First-principles data

Ag2ZnGeSe4 [I-4] was studied in r²SCAN+rVV10, where its density equals 5.69 g/cm^3, its energy above the convex hull of competing phases equals 6 meV atom⁻¹ and its atomization energy per atom equals 3.24 eV atom⁻¹.
Within DFT (r2SCAN), Ba3Ti2O7 [Fmm2] is found to have a density of 5.96 g/cm^3, an energy above the convex hull of competing phases of 5 meV atom⁻¹ and an atomization energy per atom of 6.28 eV atom⁻¹.